First-principles data

rev-vdW-DF2 run on Mg4Rh3Ni (space group R-3m), Zn substituting for Mg (next to 3 Ni and 5 Rh), 1 in 16 finished: density of states within about 0.4 eV of the Fermi level = 0.675 states/eV per atom
WC run on Co3Cu4Al (space group P3m1) finished: density of states within about 0.4 eV of the Fermi level = 0.681 states/eV per atom, spin polarisation near the Fermi level = -47.07 %, largest spin moment on one atom = 1.657 μB
HISS run on rock-salt scandium monoselenide (space group Fm-3m) finished: density of states within about 0.4 eV of the Fermi level = 0.476 states/eV per atom
MGGAC run on Ir1 Mo3 Ta4 (space group Pmmm), Hf_{Ta} defect (next to 4 Ir and 4 Mo), 12.5% Hf (remark: doubtful: the average over energy may be far from the value at the Fermi level itself, and can even change the other way) finished: density of states within about 0.4 eV of the Fermi level = 0.557 states/eV per atom
PBEsol run on Co2 Fe6 Ni1 Pt1 (space group P4mm) finished: density of states within about 0.4 eV of the Fermi level = 0.903 states/eV per atom, spin polarisation near the Fermi level = -42.95 %, largest spin moment on one atom = 2.889 μB
LDA run on NbMoRuC (space group P-6m2) finished: density of states within about 0.4 eV of the Fermi level = 0.629 states/eV per atom
r2SCAN run on Ba1 In1 O6 Te1 (space group P312), V_{O}⁰ defect, 27-atom cell finished: density of states within about 0.4 eV of the Fermi level = 0.555 states/eV per atom
HISS run on Zr6PtGe2 (space group P31m) finished: density of states within about 0.4 eV of the Fermi level = 0.714 states/eV per atom
LDA run on Au1 Ni2 Se3 (space group P-3m1) finished: density of states within about 0.4 eV of the Fermi level = 0.425 states/eV per atom
r2SCAN run on D03 Fe3Ga (space group Fm-3m), In_{Fe} defect (next to 4 Fe and 4 Ga), 1 in 24 finished: density of states within about 0.4 eV of the Fermi level = 0.664 states/eV per atom, spin polarisation near the Fermi level = -50.37 %, net spin moment of the cell = 58.6 μB, largest spin moment on one atom = 2.742 μB
r2SCAN run on MgZr2N3 (space group Pnma), Sn substituting for Mg, 1 in 8 finished: density of states within about 0.4 eV of the Fermi level = 0.173 states/eV per atom
PBEsol run on C3 Si1 Ti1 W1 (space group P3m1), N_{C} defect (next to 1 Ti and 3 W), 1 in 12 finished: density of states within about 0.4 eV of the Fermi level = 0.329 states/eV per atom